Simulation summary

CaScNi2Al4 (Amm2, orthorhombic), Na-for-Ca substitution (Na_Ca), 1 of 4 replaced / r2SCAN+rVV10 / average DOS within approximately ±0.4 eV of the Fermi level: 0.452 states/eV per atom
LaCuS2 (P3m1), (11-20) surface, 12.1 Å film / TASK / calculated lowest direct bandgap: 2.466 eV
CaTi2O4 (Cmcm, orthorhombic), Zn-for-Ti substitution (Zn_Ti), 1 of 12 replaced / r2SCAN meta-GGA / unit-cell edge length a: 3.072 Å / b-axis length: 9.720 Å / unit-cell parameter c: 10.02 Å / avg. dopant–NN distance (6 neighbors): 2.099 Å / ΔV_atom/V_atom: 0.035 %
PuRuB4 (Cmmm, orthorhombic), Sc-for-Pu substitution (Sc_Pu), 1 of 4 replaced / HISS (remark: not the ground state) / average DOS within approximately ±0.4 eV of the Fermi level: 0.091 states/eV per atom / electron spin polarization in an energy window around E_F: 8.55 % / total spin moment m_s of the cell: 15.05 Bohr magnetons / max. atomic spin moment m_s: 4.441 Bohr magnetons
lanthanum yttrium oxide (P-6m2, hexagonal), neutral vacant O site (Va_O), 30-site supercell / r2SCAN meta-GGA (remark: doubtful: the moment doesn't fit the electron count, so bands are partly filled on this k-mesh) / calculated widest band gap in the vicinity of the Fermi level: 1.836 eV / calculated HOMO-LUMO gap: 0.000 eV
hexagonal cadmium telluride, vanadium-for-Cd substitution, 1 of 18 replaced / r2SCAN meta-GGA (remark: doubtful: the run may have ended in a false, metastable or unconverged electronic or spin state) / substitution energy: 1.09 eV
ZrSn2PtSe8 (C2, monoclinic), 2D sheet, 2-layer / HSE06 hybrid DFT / ionization potential: 6.45 eV
MgZrCo2 (Fm-3m), (110) surface, 8.6 Å film / HSE06 hybrid DFT / vacuum work function: 3.96 eV
Ti3MoC3 (Cmcm, orthorhombic), (001) surface plane, 6.4 Å thick / r2SCAN+SOC / average DOS within approximately ±0.2 eV of the Fermi level: 0.358 states/eV per atom
Mn2CoO6 (C2/m, monoclinic), 2D sheet, 2-layer / r2SCAN meta-GGA (remark: not the ground state) / CBM depth below vacuum: 7.68 eV
Ni2AuInSb (P3m1, trigonal), neutral Ni self-interstitial (Ni_i), supercell size: 45 atoms, reference: pure elements / OFR2 (remark: doubtful: it includes the strain energy of another functional's geometry) / formation energy: 0.13 eV
SnCdSe2 (P4/mmm), Sb substituting for Cd, 1 in 8 / r2SCAN meta-GGA / average DOS within approximately ±0.4 eV of the Fermi level: 0.168 states/eV per atom
In4SbSe3 (I4/mmm, tetragonal), neutral Sb antisite on the Se site (Sb_Se) (site 2 of 2), 32-site supercell / r2SCAN meta-GGA / average DOS within approximately ±0.4 eV of the Fermi level: 0.301 states/eV per atom
ScAlO3 (P21/m), (010) surface, 11.3 Å film / DFT (PBEsol) / CBM depth below vacuum: 1.76 eV
Bi2In2GaSbSe9 (Cm, monoclinic) / HSE06+D3 / density ρ: 6.413 g/cm³ / mean nearest-neighbor separation: 2.675 Å / unit-cell edge length a: 21.09 Å / b-axis length: 3.906 Å / unit-cell parameter c: 9.965 Å / cell angle beta (conventional cell): 102.2 °
Sc2Ir6B (Fm-3m, cubic) / HSE06 hybrid DFT / average DOS within approximately ±0.2 eV of the Fermi level: 0.325 states/eV per atom